Simulation summary

compound	system	functional	remark	result
a-HfO2 functionalized with OH at 6.7 groups/nm²	N atom (bonded to 2 C and Sn, and to Hf of the surface) of intact adsorbed Sn(NMe2)4, coverage 0.84 per nm²	r²SCAN ΔSCF on r²SCAN+rVV10 geometries	not checked against measurements; one small patch, and a learned potential made the glass; at best metastable, as a reacted form is lower; a bond of the surface opens	XPS chemical shift of N 1s relative to nitrogen bonded to 2 C and Sn in gaseous tetrakis(dimethylamino)tin -0.14 eV; initial-state shift ΔE_init(N 1s) relative to N bonded to 2 C and Sn in a free Sn(NMe2)4 molecule 0.92 eV; final-state (screening) part of the N 1s shift (relative to N bonded to 2 C and Sn in gaseous Sn(NMe2)4) -1.06 eV
α-cristobalite SiO2(101) with 4.9 single silanols per nm²	N atom (in C10H24MoN3; bonded to 2 C and Mo) of the adsorbed product of the step O-H* + Mo(NtBu)2(NMe2)2 → O-Mo(NtBu)2(NMe2)* + HNMe2, coverage 0.61 per nm²	HSE06 ΔSCF on r²SCAN+rVV10 geometries	not checked against measurements; the product may have lower forms	core-level N 1s binding-energy shift (relative to N bonded to 2 C and Mo in gaseous Mo(NtBu)2(NMe2)2) 0.88 eV
Ru(0001)-p(2×2)-O (θ = 1/4, hcp sites)	N atom (in C6H18N3Si; bonded to 2 C and Si; one of 3 alike) of reacted SiH(NMe2)3 (split into C6H18N3Si (on O) and H (on Ru)), coverage 0.99 per nm²	RPBE ΔSCF on r²SCAN+rVV10 geometries	not checked against measurements; other products may be lower; the hole is probably overscreened in this small cell	N 1s binding energy shift with respect to N bound to 2 C and one Si in gaseous tris(dimethylamino)silane after addition of the adsorbate-free substrate's work function 0.24 eV
AlN (aluminum nitride)	titanium substitutional on aluminum neighboring hydrogen in an interstitial position, charge 0, atom: N with 3 Al at 1.88 to 1.91 Å and 1 Ti at 1.98 Å, 2.0 Å from the defect	r²SCAN ΔSCF	such values missed their lab check	N 1s core-electron binding energy shift (ΔCEBE) relative to the pristine lattice 0.05 eV; N 1s initial-state CLS vs. defect-free bulk 0.38 eV; final-state term of the N 1s CLS (referenced to the defect-free bulk) -0.33 eV
beta-silicon nitride	technetium substitutional on silicon, charge -1, atom: N with 2 Si at 1.66 to 1.67 Å and 1 Tc at 1.97 Å, 2.0 Å from the defect	PBEsol ΔSCF on r²SCAN geometries	such values missed their lab check	N 1s core-level shift relative to the same site in the perfect crystal -1.58 eV; ΔE_B(N 1s) relative to the perfect-crystal N site average -1.48 eV
clean RuAl(110) surface	N atom (in C6H18N3Si; bonded to 2 C and Si; N-C 1.42 to 1.46 Å, N-Si 1.81 Å) of reacted SiH(NMe2)3 (split into C6H18N3Si (on Ru) and H (on Ru)), coverage 1.00 per nm²	PBEsol ΔSCF on r²SCAN+rVV10 geometries	not checked against measurements; other products may be lower	N 1s binding energy shift with respect to N bound to 2 C and one Si in gaseous tris(dimethylamino)silane after addition of the adsorbate-free substrate's work function -0.80 eV
hydroxylated α-Al2O3(0001), with 15.3 bridging OH per nm²	N atom (in C10H24MoN3; bonded to C and Mo; accepting an H bond from O; one of 2 alike) of the adsorbed product of the step O-H* + Mo(NtBu)2(NMe2)2 → O-Mo(NtBu)2(NMe2)* + HNMe2, coverage 0.73 per nm²	HSE06 ΔSCF on r²SCAN+rVV10 geometries	not checked against measurements; the product may have lower forms	core-level N 1s binding-energy shift (relative to N bonded to C and Mo in gaseous Mo(NtBu)2(NMe2)2) -0.51 eV
Si (silicon)	substitutional selenium impurity neighboring nitrogen in an interstitial position, charge +1, atom: N with 3 Si at 1.71 to 1.76 Å, part of the defect	HSE06 ΔSCF on r²SCAN geometries	such values missed their lab check; one k-point can split like atoms by about 0.3 eV	N 1s core-level shift with respect to N_Si in the -1 charge state -0.22 eV